Simulation summary

Q: What does HSEsol give for NaAgLi2S2 (P-4m2) (remark: doubtful: it includes the strain energy of another functional's geometry)?
A: The energy of mixing from NaLiS and AgLiS in the F-43m structure is 2.304 meV/atom.